Computed values

crystal  system  method  atoms-in-molecules (AIM) charge on Hf in the ground state [e]  q_Bader(Hf) with the core hole (hole charge included) [e]
hydroxyl-covered monoclinic HfO2(-111) with OH densities of 2.3 nm⁻² (terminal) and 2.3 nm⁻² (bridging)  surface Hf atom (bonded to 6 O, and to N of the adsorbate; 1.5 Å below the adsorbate-free surface's top heavy atom) beside intact adsorbed trimethyl(pyrrolidino)silane, coverage 0.76 per nm²  r2SCAN on r2SCAN+rVV10 geometries  2.66  2.78